First-principles data

amorphous InGaZnO$_4$ generated with a cooling rate of 270 K/ps, O atom (bonded to 2 Ga and 1 Zn; to 2 Ga and 2 Zn without the defect; 2.62 Å from the defect) at an O vacancy holding one H (charge +1; as H on metal; the missing O was bonded to 1 In, 1 Ga and 1 Zn; nearest metals Ga at 1.8 Å, Zn at 1.9 Å, In at 2.2 Å, Zn at 3.2 Å and Ga at 3.2 Å) by r2SCAN (remark: such values missed their lab check; a learned potential made the glass) -> ¹⁷O quadrupole coupling constant (C_Q) 5.81 MHz, electric field gradient asymmetry parameter 0.33